DFT results

Compound	Case	Functional	Remark	Result
B adatom layer on the (10$\bar{1}$5) face of ruthenium	1.35 nm² surface supercell	rev-vdW-DF2	the surface itself rearranges	adsorbate formation energy averaged over the layer, 5.9 nm⁻², with chemical potentials set by BH$_{3}$(g) and H$_{2}$(g) -1.70 eV; adsorbate formation energy averaged over the layer, 8.9 nm⁻², with chemical potentials set by BH$_{3}$(g) and H$_{2}$(g) -1.70 eV; adsorbate formation energy averaged over the layer, 11.8 nm⁻², with chemical potentials set by BH$_{3}$(g) and H$_{2}$(g) -1.67 eV; adsorbate formation energy averaged over the layer, 14.8 nm⁻², with chemical potentials set by BH$_{3}$(g) and H$_{2}$(g) -1.56 eV; adsorbate formation energy averaged over the layer, 23.6 nm⁻², with chemical potentials set by BH$_{3}$(g) and H$_{2}$(g) -1.40 eV
an adlayer of CH3C on Ir(211)	1.09 nm² cell	RPBE//rev-vdW-DF2	-	adsorbate formation energy averaged over the layer, 0.9 nm⁻², with chemical potentials set by CH$_{4}$(g) and H$_{2}$(g) 1.37 eV; adsorbate formation energy averaged over the layer, 2.7 nm⁻², with chemical potentials set by CH$_{4}$(g) and H$_{2}$(g) 1.43 eV; adsorbate formation energy averaged over the layer, 3.7 nm⁻², with chemical potentials set by CH$_{4}$(g) and H$_{2}$(g) 1.45 eV; adsorbate formation energy averaged over the layer, 4.6 nm⁻², with chemical potentials set by CH$_{4}$(g) and H$_{2}$(g) 1.48 eV; adsorbate formation energy averaged over the layer, 5.5 nm⁻², with chemical potentials set by CH$_{4}$(g) and H$_{2}$(g) 1.50 eV; adsorbate formation energy averaged over the layer, 7.3 nm⁻², with chemical potentials set by CH$_{4}$(g) and H$_{2}$(g) 1.73 eV
CH$_{3}$O on Rh(211)	1.07 nm² surface supercell	r²SCAN+rVV10//rev-vdW-DF2	the surface itself rearranges; the slab's lower magnetic state isn't used	mean formation energy per adsorbate at 10.3 per nm², referenced to CH$_{4}$(g), H$_{2}$O(g) and H$_{2}$(g) 1.17 eV
nitrogen adatom layer on the NiAl(110) surface exposing both aluminum and nickel	0.94 nm² surface supercell	rev-vdW-DF2	not checked against measurements; the surface itself rearranges; lies above a mixture of thinner and denser layers in rev-vdW-DF2	integral formation energy per adsorbate at 8.5 nm⁻², referred to gaseous N$_{2}$ -0.14 eV
an adlayer of atomic Cl on Si-terminated TiSi(210) (axes b < c < a)	0.97 nm² cell	RPBE//rev-vdW-DF2	not checked against measurements; at best metastable in rev-vdW-DF2; may be far too high, as forms that rebuild the surface were set aside	integral formation energy per adsorbate at 13.3 nm⁻², referred to gaseous Cl$_{2}$ -0.73 eV
CH$_{3}$O adlayer on the Si-terminated CoSi$_{2}$(111) surface	1.12 nm² surface supercell	optB88-vdW//rev-vdW-DF2	not checked against measurements	mean formation energy per adsorbate at 0.9 per nm², referenced to CH$_{4}$(g), H$_{2}$O(g) and H$_{2}$(g) 0.20 eV
Cl overlayer of adatoms on Al-terminated RuAl(100)	1.07 nm² surface supercell	r²SCAN+rVV10//rev-vdW-DF2	not checked against measurements	integral formation energy per adsorbate at 0.9 nm⁻², referred to gaseous Cl$_{2}$ -2.89 eV; integral formation energy per adsorbate at 3.7 nm⁻², referred to gaseous Cl$_{2}$ -2.74 eV; integral formation energy per adsorbate at 5.6 nm⁻², referred to gaseous Cl$_{2}$ -2.65 eV; integral formation energy per adsorbate at 7.4 nm⁻², referred to gaseous Cl$_{2}$ -2.58 eV; integral formation energy per adsorbate at 9.3 nm⁻², referred to gaseous Cl$_{2}$ -2.36 eV; integral formation energy per adsorbate at 10.2 nm⁻², referred to gaseous Cl$_{2}$ -2.19 eV
an adlayer of (CH3)3CN on Mo(110)	1.12 nm² cell	r²SCAN+rVV10//rev-vdW-DF2	not checked against measurements; a forced packing, past saturation	mean formation energy per adsorbate at 4.5 per nm², referenced to CH$_{4}$(g), NH$_{3}$(g) and H$_{2}$(g) 2.11 eV